According to hybrid DFT (HSE06), monoclinic In2Ga2PAs2Sb (space group Pm) (remark: doubtful: it includes the strain energy of another functional's geometry) has an alloy formation enthalpy from the Pm parent compounds Ga4PAs2Sb and In4PAs2Sb of 20.19 meV atom⁻¹.